First-principles data

Q: What does r²SCAN give for an O atom (bonded to 1 Ga and 2 Zn; 3.11 Å from the defect) at an O vacancy holding two H (charge 0; as two H on metals; the missing O was bonded to 1 Ga and 2 Zn; nearest metals Ga at 1.8 Å, Zn at 2.0 Å, Zn at 2.1 Å, Zn at 2.8 Å and Zn at 3.7 Å) in amorphous gallium zinc oxide with an atomic Ga:Zn ratio of 1:1 (remark: not checked against measurements; a learned potential made the glass; with the core hole its sign may differ)?
A: The initial-state O 1s binding energy relative to the average for oxygen in the defect-free film is -0.49 eV and the initial-state ΔBE(O 1s) vs. the same atom without the defect is -0.07 eV.